formula & symmetry & system & functional & calculated E_gap [eV] & experiment \\
\hline
boron phosphide & P-6m2, No. 187 & -1% uniaxial strain along [1-100] & HISS & 1.27 & unstrained BP (adamantine, F-43m): band gap = 2.0 eV (300 K) \\
tantalum(V) oxide & Pmmn, No. 59 & - & MN15 & 5.58 & Ta2O5 (orthorhombic): band gap = 4.1 eV \\
TaZrVN3 (tantalum zirconium vanadium nitride) & P-6, No. 174 & on the lattice of TaNbVN3 & PBEsol+DMFT & 0.00 & - \\
Sr2LaTaO6 (strontium lanthanum tantalum oxide) & R-3, No. 148 & - & r2SCAN & 4.21 & - \\
yttrium borate & P21/m, No. 11 & - & r2SCANh & 5.95 & - \\
AuGeAs2 & C2/m & +1.5% biaxial strain in the (010) plane, other dimensions held & optB88-vdW & 0.00 & - \\
PbGe & Imm2 & - & LDA & 0.00 & - \\
Rh-Pt-Sn compound RhPt2Sn & P4/mmm, No. 123 & +2.4% uniaxial strain along [110] & HSE06 & 0.00 & - \\